According to r2SCAN meta-GGA, cubic titanium nitride (space group Fm-3m) (fully relaxed (110)[001] shear deformation) has a distance between the Ti-N neighbours that the load stretches most (at 0% shear strain) of 2.116 Å, a distance between the Ti-N neighbours that the load stretches most (at 1.4% shear strain) of 2.116 Å, a distance between the Ti-N neighbours that the load stretches most (at 3.5% shear strain) of 2.116 Å, a distance between the Ti-N neighbours that the load stretches most (at 7% shear strain) of 2.118 Å, a distance between the Ti-N neighbours that the load stretches most (at 10.5% shear strain) of 2.122 Å and a distance between the Ti-N neighbours that the load stretches most (at 14% shear strain) of 2.127 Å.